Simulation summary

Task: estimate the r²SCAN+rVV10 result for a surface W atom (bonded to 10 W, and to N and C of the adsorbate; 0.1 Å above the adsorbate-free surface's top heavy atom) beside reacted Hf(NMe2)4 (split into C8H23HfN4 (on W) and H (on W)) on adsorbate-free W (110) facet (adsorbate coverage of 0.88 per nm²) (remark: other products may be lower).
Answer: shortest W–W bond length 2.75 Å, longest W–W bond 3.22 Å, distance from surface W to the bonded N atom of the adsorbate 2.18 Å and distance from surface W to the bonded C atom of the adsorbate 2.45 Å